Computed values

According to hybrid DFT (HSE06), AgCd2InS4 (space group Cm) has a mean atomic volume of 25.2 Å3/atom.
According to r²SCAN+rVV10, Bi3TaO7 (space group P-1) has a largest longitudinal-mode acousto-optic figure of merit of 27.70 10⁻¹⁵ s³/kg, a highest value of the Brillouin figure n⁷p²/(ρv) of 508 10⁻⁹ m² s/kg, a dn_avg/dP of 16.27 10⁻³ per GPa and a highest photoelastic stress coefficient of 10.22 per TPa.